| formula | system | functional | remark | result |
|---|---|---|---|---|
| interstitial O in amorphous In-Ga oxide (In:Ga = 1:2) | mean over 5 sites with 1 In + 2 Ga around the defect's anion, Fermi level at the conduction band minimum, against ½O2 | HSE06 | a learned potential made the glass; not checked against measurements, and a related check on crystals missed | formation energy (charge -2) -1.50 eV |
| nitrogen substituting for oxygen in amorphous indium gallium oxide with In:Ga = 1:5 | on a threefold O site with Ga (1.86, 1.89 Å) and In (2.08 Å) neighbors in the defect-free host, Fermi energy at the conduction band edge, with respect to ½N$_2$ and ½O$_2$ | DD-PBE0 | a learned potential made the glass; not checked against measurements, and a related check on crystals missed; one site in one model; includes a lasting rearrangement of the glass | formation energy (charge +1) 7.43 eV |
| substitutional hydrogen on an oxygen site, H_O, in amorphous indium tin zinc oxide (In:Sn:Zn = 4:1:1) | mean over sites, E$_F$ = E$_c$, versus ½O$_2$ and ½H$_2$ | r2SCAN | a learned potential made the glass; not checked against measurements | formation energy (charge +1) 2.55 eV |
| nitrogen substituting for oxygen in amorphous indium zinc oxide with In:Zn = 1:2 | on an O site originally bonded to Zn (1.94 Å), In (2.17 Å), In (2.17 Å), Zn (2.32 Å), E$_F$ at the CBM, referenced to ½N$_2$ and ½O$_2$ | HISS | a learned potential made the glass; not checked against measurements, and a related check on crystals missed; a single hole may be bound too weakly; one site in one model | formation energy (charge 0) 4.76 eV |
| CHCCH(O)CHCCH(ads) on Rh(100) | - | r2SCAN+rVV10//rev-vdW-DF2 | the same calculation in rev-vdW-DF2 missed its lab check | formation energy (against CH4(g), H2O(g) and H2(g)) 6.27 eV |
| O interstitial in an amorphous In-Ga mixed oxide (In:Ga = 3:1 by moles of metal) | site whose q = 0 optimized structure is a peroxide, cation distances 2.04 Å (Ga) and 2.14 Å (In) for one O, 2.16, 2.32 and 2.40 Å (all In) for the other, n-type limit with E$_F$ at the CBM, ½O$_2$ reservoir | HISS | a learned potential made the glass; not checked against measurements, and a related check on crystals missed; a single hole may be bound too weakly; one site in one model; includes a lasting rearrangement of the glass | formation energy (charge -1) 0.60 eV |
| interstitial H near the interface of Al2O3 on In-terminated InP(001) | 0.3 Å into the InP from interface 2, the lower cation-terminated (001) face of InP against Al2O3, bonded to 1 O at charge +1, bonded to 1 O at charge -1, Fermi level at the VBM of InP, against H2 molecules | HSE06 | one site in one model; the H stays a proton, with its electrons on the stack's own atoms; not converged with the cell's size; not checked against measurements | formation energy (charge -1) 1.80 eV |
| Ru(cyclo[CCHCHCHCHCH])(chd) adsorbed on Al/Ru-terminated RuAl(110) | chd: 1,3-cyclohexadiene | r2SCAN+rVV10//rev-vdW-DF2 | the same calculation in rev-vdW-DF2 missed its lab check; an adsorbate's ring lies on the surface, and has nearly left its metal; the slab's lower magnetic state isn't used | formation energy (against Ru(s), CH4(g) and H2(g)) 12.18 eV |
| interstitial oxygen near the interface between amorphous HfO$_2$ and the underlying amorphous InGaZn$_4$O$_7$ | site in a-InGaZn$_4$O$_7$ at 4.0 Å from interface no. 2, bound to 1 O in the +2 state and to 4 Zn in the -2 state, Fermi energy at the a-InGaZn$_4$O$_7$ valence band edge, vs. O$_2$ molecules | r2SCAN | one site in one model; not converged with the cell's size; not checked against measurements | formation energy (charge +2) 0.17 eV; formation energy (charge +1) 0.54 eV |
| interstitial C near the interface of nitrided SiO2 on 4H-SiC(11-20) | 0.9 Å into the amorphous SiO2 from interface 2, bonded to 1 N at charge +2, bonded to 1 H + 1 O + 2 Si at charge -2, Fermi level at the VBM of 4H-SiC, against graphite | HISS | one site in one model; the defect moves or rebonds away from this site; not checked against measurements | formation energy (charge -1) 7.80 eV |
| SiHCl$_2$ on nickel-terminated δ-Ni$_2$Si(100) (axes b < a < c) with a pre-existing silicon coverage of 13.4 atoms per nm² | A = 1.05 nm² | r2SCAN+rVV10//rev-vdW-DF2 | the same calculation in rev-vdW-DF2 missed its lab check on clean surfaces; the surface itself rearranges | formation energy (against HCl(g), SiH4(g) and H2(g)) -2.99 eV; change in adsorption energy from the clean surface (positive if weaker) 0.77 eV |
| W on Si's site near the interface of pseudomorphic Si0.75Ge0.25 on Si(001) | 2.1 Å into the Si0.75Ge0.25 from interface 1, at a site bonded to 4 Si, Fermi level at the VBM of Si0.75Ge0.25, against bcc W and Si | r2SCAN | one site in one model; not checked against measurements | formation energy (charge 0) 3.57 eV; formation energy (charge -1) 4.09 eV |
| CHCHCHCHCCHCH–NiSi(010) adsorption system (nickel/silicon surface termination, Miller indices in the b < a < c setting) | - | r2SCAN+rVV10//rev-vdW-DF2 | the same calculation in rev-vdW-DF2 missed its lab check | formation energy (against CH4(g) and H2(g)) 7.36 eV |
| Ni(CH$_3$N(CH$_3$)CH$_2$CHN(CH$_3$)CH$_3$)Cl$_2$ adsorbed on a (100)-oriented, aluminum-terminated NiAl substrate | - | optB88-vdW//rev-vdW-DF2 | the same calculation in rev-vdW-DF2 missed its lab check; some starts fell apart, so it may be short-lived | formation energy (against Ni(s), CH4(g), NH3(g), HCl(g) and H2(g)) -0.28 eV |
| O-vacancy defect near the interface between Al$_2$O$_3$ and Ge(001) | 6.0 Å into the amorphous Al2O3 from interface 2, the lower (001) face of Ge against Al2O3, at a site bonded to 3 Al, Fermi level at the VBM of Ge, against O2 molecules | HISS | one site in one model; not converged with the cell's size; not checked against measurements | formation energy (charge +1) 5.20 eV |
| atomic Si adsorbed on Si-terminated MnP-type RhSi(011) (axes b < a < c) precovered with 13.9 F per nm² | A = 1.58 nm² | optB88-vdW//rev-vdW-DF2 | the same calculation in rev-vdW-DF2 missed its lab check on clean surfaces; the surface itself rearranges; the layer rearranges into a lower form than its reference; the layer has a lower arrangement that the search missed; the search may have missed a lower arrangement of the layer; may include a further rebuilding of the surface; the layer is metastable | formation energy (against SiH4(g) and H2(g)) -0.31 eV; change in adsorption energy from the clean surface (positive if weaker) 0.16 eV |